- GeNi₈Si₃ (Pm): PBEsol cell length a 4.951 Å, cell parameter along the b axis 3.722 Å, cell length c 7.050 Å, volumetric mass density 8.007 g/cm^3, average nearest-neighbor distance 2.309 Å, conventional unit cell angle β 90.25 degrees
- MoNbRu₄Ti₂ (Pmmm): PBE cell length a 3.039 Å, cell parameter along the b axis 6.069 Å, cell length c 6.503 Å, volumetric mass density 9.537 g/cm^3, average nearest-neighbor distance 2.659 Å, shortest Nb nearest-neighbour distance 2.766 Å
- Fe₆Ge₂Si₃Sn (P3m1), uniaxially strained by +1.2% along [0001]: PBEsol cell length a 4.971 Å, cell length c 7.647 Å, volumetric mass density 6.933 g/cm^3, average nearest-neighbor distance 2.392 Å, shortest Fe nearest-neighbour distance 2.360 Å, d_max from Fe to its first coordination shell 2.503 Å
- CsLuMn₂O₆ (P-6m2), pressure: 1.5 GPa: PBE cell length a 5.544 Å, cell length c 4.844 Å, volumetric mass density 6.615 g/cm^3, average nearest-neighbor distance 2.083 Å, shortest O nearest-neighbour distance 1.904 Å, d_max from O to its first coordination shell 1.920 Å
- LiMnAsO4 (Pnma), -0.5% uniaxial strain along [001]: PBE (remark: not the ground state) cell length a 10.85 Å, cell parameter along the b axis 6.223 Å, cell length c 4.950 Å, volumetric mass density 3.990 g/cm^3, average nearest-neighbor distance 1.842 Å, shortest As nearest-neighbour distance 1.699 Å
- PdPtSiSn (Pmc2₁): PBEsol cell length a 3.705 Å, cell parameter along the b axis 6.424 Å, cell length c 5.768 Å, volumetric mass density 10.84 g/cm^3, average nearest-neighbor distance 2.458 Å, shortest Pt nearest-neighbour distance 2.473 Å
- MoSi₈Ti₃ (C222), (001) in-plane biaxial strain of -1%: PBEsol cell length a 4.674 Å, cell parameter along the b axis 8.077 Å, cell length c 8.519 Å, volumetric mass density 4.794 g/cm^3, average nearest-neighbor distance 2.508 Å, shortest Si nearest-neighbour distance 2.495 Å
- S₃SeSn₂, two-dimensional structure, uniaxial strain ε_xx = +1.5%, x ∥ shortest lattice vector: r2SCAN cell length a 3.769 Å, cell parameter along the b axis 12.79 Å, average nearest-neighbor distance 2.586 Å, thickness between the outermost atoms 3.242 Å, shortest Se nearest-neighbour distance 2.696 Å, d_max from Se to its first coordination shell 2.700 Å
- MgO₅SiSn (Amm2), uniaxially strained by +1.6% along [001]: r2SCAN cell length a 9.809 Å, cell parameter along the b axis 3.669 Å, cell length c 9.914 Å, volumetric mass density 4.674 g/cm^3, average nearest-neighbor distance 1.869 Å, shortest Si nearest-neighbour distance 1.689 Å
- NiSi₂Ta₂V (Amm2), pressure: 6 GPa: LDA cell length a 4.166 Å, cell parameter along the b axis 3.349 Å, cell length c 11.43 Å, volumetric mass density 10.99 g/cm^3, average nearest-neighbor distance 2.449 Å, Ni-site bond length averaged over the 2 nearest neighbours 2.399 Å
- Nb2CO (P-6m2), at 15 GPa: PBEsol cell length a 2.912 Å, cell length c 5.740 Å, volumetric mass density 8.423 g/cm^3, average nearest-neighbor distance 2.199 Å
- HfTaSe4, sheet: PBEsol cell length a 3.556 Å, cell parameter along the b axis 6.184 Å, average nearest-neighbor distance 2.602 Å, thickness between the outermost atoms 3.253 Å